First-principles data

- substrate-free ZrO₂ film 8 cation layers thick, cut parallel to the (112) plane of the tetragonal P42/nmc crystal, reference cell for hkl: 3.6 × 3.6 × 5.2 Å, adsorbate loading per face: 1 NH₃ per 37 Å²: r²SCAN+rVV10 (remark: not checked against measurements; it may have no barrier to the lower form; sensitive to the arrangement of H; only metastable) d_1,2 (cation layers numbered from the higher-E_vac surface) 1.656 Å, d_2,3 (cation layers numbered from the higher-E_vac surface) 1.889 Å, d_3,4 (cation layers numbered from the higher-E_vac surface) 1.815 Å, d_4,5 (cation layers numbered from the higher-E_vac surface) 1.812 Å, d_5,6 (cation layers numbered from the higher-E_vac surface) 1.819 Å, d_6,7 (cation layers numbered from the higher-E_vac surface) 1.893 Å